Simulation summary

compound	space group	case	functional	result
intermetallic Ti3AuAl2(100) surface	#65	3.9 Å film	HSE06	calculated Eg 0.0 eV
beryllium zinc telluride (BeZn4Te5)	#8	-	PBEsol	V/N 27 A^3/atom